Calculated properties

## PZT 50/50 (Amm2), +4.5% biaxial strain in the (001) plane
AM05 results
theoretical lowest direct bandgap: 2.635 eV